First-principles data

IrMgOsV (P4mm, tetragonal); r2SCAN; mass density: 13.40 g/cm³; energy above the convex hull of competing phases: 46 meV per atom; atomization energy per atom: 5.77 eV/atom; electronic DOS g(EF): 0.52 per eV per atom
NaAuIn2S4 (I-42m); PBEsol; mass density: 4.84 g/cm³; energy above the convex hull of competing phases: 94 meV per atom
AsIn₃Rh₂ (Fmm2, orthorhombic); r2SCAN; mass density: 9.21 g/cm³; atomization energy per atom: 3.85 eV/atom; electronic DOS g(EF): 0.414 per eV per atom
chalcopyrite-type BeP₂Si; LAK; mass density: 2.43 g/cm³; energy above the convex hull of competing phases: -147 meV per atom
La₃S₆SeTa (P6₃, hexagonal); r2SCAN; mass density: 5.07 g/cm³; energy above the convex hull of competing phases: 37 meV per atom; atomization energy per atom: 5.64 eV/atom
NbSiZr (P4/nmm, tetragonal); r2SCAN; mass density: 6.46 g/cm³; energy above the convex hull of competing phases: 13 meV per atom; atomization energy per atom: 6.39 eV/atom; electronic DOS g(EF): 0.41 per eV per atom
calcium metavanadate (Pbcn, orthorhombic); r2SCAN; mass density: 3.89 g/cm³; energy above the convex hull of competing phases: 10 meV per atom; atomization energy per atom: 5.97 eV/atom
Be₃Cu₂₉Ge₄ (P31m, trigonal); r2SCAN; mass density: 8.59 g/cm³; energy above the convex hull of competing phases: 36 meV per atom; atomization energy per atom: 3.87 eV/atom; electronic DOS g(EF): 0.29 per eV per atom
nitrogen(IV) oxide (P2₁, monoclinic); r2SCAN+rVV10; mass density: 2.16 g/cm³; atomization energy per atom: 3.66 eV/atom; vs experiment: NO2 (solid, Im-3): density = 1.979 g/cm³ (78 K)
CuGa₂Mg (Cmcm, orthorhombic); r2SCAN; mass density: 5.93 g/cm³; energy above the convex hull of competing phases: -10 meV per atom; atomization energy per atom: 3.01 eV/atom; electronic DOS g(EF): 0.19 per eV per atom
scandium monotelluride (P4/nmm, tetragonal); PBEsol; mass density: 5.93 g/cm³; energy above the convex hull of competing phases: 43 meV per atom; electronic DOS g(EF): 0.63 per eV per atom; vs experiment: ScTe (hexagonal, P63/mmc): density = 5.65 g/cm³ (298 K)
AlBaO₆PbTa (F4̄3m, cubic); r2SCAN; mass density: 8.70 g/cm³; energy above the convex hull of competing phases: 37 meV per atom; atomization energy per atom: 6.19 eV/atom
Tl3InZr2O10 (P21/m); r2SCAN; mass density: 8.11 g/cm³; energy above the convex hull of competing phases: 86 meV per atom; atomization energy per atom: 5.00 eV/atom
indium(III) borate (C2, monoclinic); r2SCAN; mass density: 5.68 g/cm³; energy above the convex hull of competing phases: 108 meV per atom; atomization energy per atom: 5.57 eV/atom
Mo₂NTa (P4/nmm, tetragonal); r2SCAN; mass density: 12.21 g/cm³; atomization energy per atom: 6.66 eV/atom; electronic DOS g(EF): 0.263 per eV per atom
Hf5Sn4 (P63/mcm); r2SCAN; mass density: 11.69 g/cm³; energy above the convex hull of competing phases: -31 meV per atom; atomization energy per atom: 5.42 eV/atom; electronic DOS g(EF): 0.41 per eV per atom
Ba2LaSc4In3O2 (I4/mmm); r2SCAN; mass density: 5.31 g/cm³; energy above the convex hull of competing phases: 91 meV per atom; atomization energy per atom: 4.43 eV/atom; electronic DOS g(EF): 0.13 per eV per atom
As₂K₂Ti (Ibam, orthorhombic); r2SCAN; mass density: 2.92 g/cm³; energy above the convex hull of competing phases: -57 meV per atom; atomization energy per atom: 3.25 eV/atom
KBa6Sr8Gd(O2)16 (P1); r2SCAN; mass density: 5.00 g/cm³; energy above the convex hull of competing phases: 36 meV per atom; atomization energy per atom: 4.60 eV/atom
Pb3O4 (P42/mbc); r2SCAN; mass density: 8.67 g/cm³; energy above the convex hull of competing phases: -26 meV per atom; atomization energy per atom: 4.00 eV/atom; vs experiment: density = 9100 kg/m³ (minium), cohesive energy = 3.3927 eV per atom (tetragonal, 0 K)
C₂In₂Mo₂Ti (P6₃/mmc, hexagonal); PBEsol; mass density: 8.25 g/cm³; energy above the convex hull of competing phases: 17 meV per atom; electronic DOS g(EF): 0.42 per eV per atom
AgBaScTe₃ (Cmcm, orthorhombic); r2SCAN+rVV10; mass density: 6.15 g/cm³; energy above the convex hull of competing phases: 21 meV per atom; atomization energy per atom: 4.20 eV/atom
orthorhombic perovskite lanthanum gallium oxide; r2SCAN; mass density: 7.18 g/cm³; energy above the convex hull of competing phases: -15 meV per atom; atomization energy per atom: 6.00 eV/atom; vs experiment: density = 7.208 g/cm³ (perovskite, from unit-cell volume)
Na₂S₁₂Zn₁₁ (P4̄m2, tetragonal); r2SCAN+rVV10; mass density: 3.96 g/cm³; energy above the convex hull of competing phases: 14 meV per atom; atomization energy per atom: 3.31 eV/atom